With RPBE on r2SCAN geometries, we obtain for Mn in solid solution in Nb2N [P-31m] (chemical potentials bounded by the elemental phases or spontaneous vacancy formation, competing compounds not considered) (remark: the same calculation in r2SCAN missed its lab check) an equilibrium Ea for Nb-vacancy-assisted diffusion from the ground-state site, Nb-rich of 5.10 eV and a Q (V_Nb mechanism, equilibrium, N-rich, from the most stable site) of 3.88 eV. Calculations on Ca in solid solution in NbN [P-6m2] (chemical potentials bounded by the elemental phases or spontaneous vacancy formation, competing compounds not considered) with DFT-r2SCAN (remark: this method missed its lab check; a structure wasn't relaxed in its final electronic state; this route is in doubt) yield an equilibrium Ea for Nb-vacancy-assisted diffusion from the ground-state site, Nb-rich of 6.04 eV and a Q (V_Nb mechanism, equilibrium, N-rich, from the most stable site) of 3.38 eV.